Simulation summary

With LAK on r2SCAN geometries, we obtain for an In atom (bonded to 4 O; 2.59 Å from the defect) at interstitial H (charge +1; as a hydroxyl; nearest metals In at 2.6 Å, In at 2.6 Å, Zn at 3.7 Å, Zn at 3.7 Å and Zn at 3.8 Å) in reduced-density amorphous InGaZnO4 (ρ = 4.75 g cm⁻³) (remark: such values missed their lab check, which had only other elements; a learned potential made the glass; the sign means little, as η is near 1) a ¹¹⁵In quadrupolar coupling constant C_Q of -206 MHz.